Calculated properties

Formula, System, Functional, Remark, ZPE-uncorrected reaction energy (electronic energies only) [eV], "Free energy change of the reaction at 200 °C, 1 bar of each gas [eV]", "Free energy change of the reaction at 300 °C, 1 bar of each gas [eV]", "Free energy change of the reaction at 400 °C, 1 bar of each gas [eV]"
reaction ScCp3(g) + 3 AlH3(N(CH3)3)(g) → Al3Sc(s) + 3 CpH(g) + 3 N(CH3)3(g) + 3 H2(g), -, r2SCAN+rVV10//rev-vdW-DF2, "this method missed its lab check, putting depositions too far uphill", 1.77, -1.44, -2.10, -2.75
reaction Mo((CH3)3CN)2Cl2(g) + 9 H2O2(g) → Mo(s) + 2 CH3CN(g) + 4 CO(g) + 2 HCl(g) + 14 H2O(g), -, optB88-vdW//rev-vdW-DF2, "this method missed its lab check, putting depositions too far uphill", -18.41, -27.77, -29.54, -31.28
the reaction Co(iPr-dad)2(g) + 3/2 Al(CH3)2Cl(g) → CoAl(s) + 1/2 AlCl3(g) + 23/6 CH3CHCH2(g) + 4 HCN(g) + 7/2 CH4(g), "iPr-dad: 1,4-diisopropyl-1,4-diazabutadiene", r2SCAN+rVV10//rev-vdW-DF2, "this method missed its lab check, putting depositions too far uphill", 5.66, -1.95, -3.38, -4.79
reaction Ti(N(CH3)2)2Cl2(g) + 1/2 [AlCl3]2(g) + 3/2 H2(g) → TiAl(s) + 2 CH3NCH2(g) + 5 HCl(g), -, r2SCAN+rVV10//rev-vdW-DF2, "this method missed its lab check, putting depositions too far uphill", 9.60, 6.54, 5.98, 5.42
reaction Ru(dmbd)(CO)3(g) + 3 [AlH(CH3)2]2(g) → RuAl6(s) + dmbd(g) + 3 CO(g) + 6 CH3(g) + 6 CH4(g), "dmbd: 2,3-dimethylbutadiene", r2SCAN+rVV10//rev-vdW-DF2, "this method missed its lab check, putting depositions too far uphill", 8.27, 0.59, -0.92, -2.40
reaction 3 RhSi(s) + SiH4(g) → Rh3Si4(s) + 2 H2(g), -, RPBE//rev-vdW-DF2, not checked against measurements, -0.06, -0.58, -0.67, -0.77
reaction 5 TaF5(g) + 37/4 SiCl4(g) + 37/2 H2(g) → Ta5Si3(s) + 25/4 SiF4(g) + 37 HCl(g), -, r2SCAN+rVV10//rev-vdW-DF2, "this method missed its lab check, putting depositions too far uphill", 18.27, 11.05, 9.50, 7.98
reaction 4 CoAl(s) + Co(acac)3(g) → 2 Al2O3(s) + 5 Co(s) + 39/4 C(s) + 21/4 CH4(g), acac: acetylacetonate, optB88-vdW//rev-vdW-DF2, "this method missed its lab check, putting depositions too far uphill", -20.06, -22.29, -22.66, -23.01
reaction TiCl4(g) + 5/2 SiH4(g) → TiSi2(s) + 1/2 SiCl2(g) + 7/2 H2(g) + 3 HCl(g), -, rev-vdW-DF2, "this method missed its lab check, putting depositions too far uphill", 2.62, 0.56, 0.17, -0.24
reaction Rh(CH2CHCH2)3(g) + 18 HCOOH(g) → Rh(s) + 27 CO(g) + 33/2 H2(g) + 9 H2O(g), -, optB88-vdW//rev-vdW-DF2, "this method missed its lab check, putting depositions too far uphill", 26.39, -0.88, -5.56, -10.25
the reaction IrH(PF3)4(g) + 1/2 Si2H6(g) → IrSi(s) + 4 PF3(g) + 2 H2(g), -, rev-vdW-DF2, "this method missed its lab check, putting depositions too far uphill", 0.42, -2.98, -3.61, -4.24
reaction MoO2Br2(g) + 10 SiH3Cl(g) → MoSi2(s) + SiBr2(g) + 5 SiCl2(g) + 2 SiO(g) + 15 H2(g), -, r2SCAN+rVV10//rev-vdW-DF2, "this method missed its lab check, putting depositions too far uphill", 10.52, 2.75, 1.31, -0.15
reaction 2 NiAl(s) + Al(CH3)3(g) → Ni2Al3(s) + 3/4 C(s) + 9/4 CH4(g), -, r2SCAN+rVV10//rev-vdW-DF2, "this method missed its lab check, putting depositions too far uphill", -1.78, -2.06, -2.12, -2.18
the reaction Ru(CH2CHCHCH2)(CO)3(g) + 3 CH3OH(g) → Ru(s) + CH2CHCHCH2(g) + 6 HCHO(g), -, RPBE//rev-vdW-DF2, "this method missed its lab check, putting depositions too far uphill", 4.64, 2.02, 1.57, 1.14
reaction Ni(dmap)2(g) + 2 SiH3Cl(g) → NiSi(s) + 2 CH3N(CH3)CH2C(CH3)O(g) + SiCl2(g) + 4 H2(g), dmap: 1-dimethylamino-2-propoxide, rev-vdW-DF2, "this method missed its lab check, putting depositions too far uphill", 1.13, -2.33, -2.94, -3.57
reaction 7 AlH3(N(CH3)3)(g) + TiBr4(g) → Al3Ti(s) + 4 AlH2Br(g) + 7 N(CH3)3(g) + 13/2 H2(g), -, optB88-vdW//rev-vdW-DF2, "this method missed its lab check, putting depositions too far uphill", 3.63, -2.90, -4.14, -5.37
reaction 3 Rh(acac)3(g) + 4 SiH4(g) → Rh3Si4(s) + 9 CH3CCH(g) + 9 CH2CO(g) + 7/2 H2(g) + 9 H2O(g), acac: acetylacetonate, RPBE//rev-vdW-DF2, "this method missed its lab check, putting depositions too far uphill", 16.48, -3.85, -7.74, -11.60
the reaction 9/2 Mo3Si(s) + Mo(PF3)6(g) → 17/4 Mo3P(s) + 7/4 MoP(s) + 9/2 SiF4(g), -, r2SCAN+rVV10//rev-vdW-DF2, "this method missed its lab check, putting depositions too far uphill", -14.80, -17.44, -17.94, -18.43
the reaction 4 Ru(tmm)(CO)3(g) + 95/3 Al(CH3)3(g) + 16/3 H2(g) → Ru4Al13(s) + 56/3 AlH(CH3)2(g) + 8 C2H2(g) + 12 CO(g) + 173/3 CH3(g), tmm: trimethylenemethane, rev-vdW-DF2, "this method missed its lab check, putting depositions too far uphill", 131.01, 85.82, 77.91, 70.08
reaction 2 CoH(PF3)4(g) + 9 Al(CH3)3(g) + 7/2 H2(g) → Co2Al9(s) + 8 PF3(g) + 18 CH3(g) + 9 CH4(g), -, r2SCAN+rVV10//rev-vdW-DF2, "this method missed its lab check, putting depositions too far uphill", 25.18, 11.29, 8.67, 6.11
"reaction of Ir(CH2CHCH2)3(g) with 9 O2(g) to give Ir(s), 9 CO2(g) and 15/2 H2(g)", -, RPBE//rev-vdW-DF2, "this method missed its lab check, putting depositions too far uphill", -36.08, -40.60, -41.32, -42.06
reaction Ru(acac)2(CO)2(g) + SiH4(g) → RuSi(s) + 2 CH3CHO(g) + 2 C2H4(g) + 4 CO(g) + H2(g), acac: acetylacetonate, r2SCAN+rVV10//rev-vdW-DF2, "this method missed its lab check, putting depositions too far uphill", 5.55, -0.15, -1.23, -2.31
reaction 31 Ni(CH2CHCH2)Cp(g) + 6 Si2Cl6(g) + 18 H2(g) → Ni31Si12(s) + 31 CpH(g) + 31 CH2CCH2(g) + 36 HCl(g), -, optB88-vdW//rev-vdW-DF2, "this method missed its lab check, putting depositions too far uphill", 34.50, -1.86, -8.83, -15.64
reaction 3/2 MoSi2(s) + MoO2Br2(g) → 1/2 Mo5Si3(s) + SiO2(s) + 1/2 SiBr4(g), -, r2SCAN+rVV10//rev-vdW-DF2, "this method missed its lab check, putting depositions too far uphill", -4.63, -3.96, -3.84, -3.71